amorphous In-Zn oxide (In:Zn = 1:3), Zn atom (bonded to 4 O at 1.93 to 2.07 Å), defect-free, quenched sample 1 by HSE06 on r²SCAN geometries (remark: such values missed their lab check; a learned potential made the glass) -> ⁶⁷Zn NMR quadrupolar coupling parameter C_Q 12.6 MHz
isolated system of one neutral silicon atom and one neutral technetium atom, lowest-energy electronic solution found, vs. two non-interacting atoms by scalar-relativistic Hartree-Fock (remark: not checked against measurements) -> interaction potential at an internuclear distance of 1.8 Å 2.383 eV, interaction potential at an internuclear distance of 2 Å 0.212 eV
Ir2Zn11 [I-43m] by optB88-vdW//rev-vdW-DF2 (remark: not checked against measurements) -> Gibbs energy of formation, harmonic approximation, 200 °C -0.171 eV atom⁻¹, Gibbs energy of formation, harmonic approximation, 300 °C -0.168 eV atom⁻¹, Gibbs energy of formation, harmonic approximation, 400 °C -0.166 eV atom⁻¹
(Sc, W) co-doped monoclinic Hf$_{0.5}$Zr$_{0.5}$O$_2$ (P21/c) with 6.25% Sc and 3.12% W on the cation sites, σ = 0, single SQS configuration, Zr$_{15}$Hf$_{14}$Sc$_2$WO$_{64}$ by r2SCAN meta-GGA -> mean static dielectric constant at fixed strain 19.4, minimum principal static dielectric constant (clamped, constant strain) 15.8, middle eigenvalue of the static dielectric tensor at fixed strain 20.2, greatest principal value of the static relative permittivity tensor at zero strain change 22.2